Simulation summary

RuCoAl₂ in P4/mmm, #123, +2.25% shear strain between [110] and [001] / DFT-LDA / density of states within about 0.2 eV of the Fermi level 0.594 states/eV per atom / mean Fermi velocity 3.804 10⁵ m/s